Simulation summary

r2SCAN+U predicts that rhombohedral Mg<sub>4</sub>FeO<sub>5</sub> in R-3m has a formation energy per atom of -2.72 eV atom⁻¹. r2SCAN predicts that Na4MgGe2Se6 in C2 has a formation energy per atom of -1.05 eV atom⁻¹.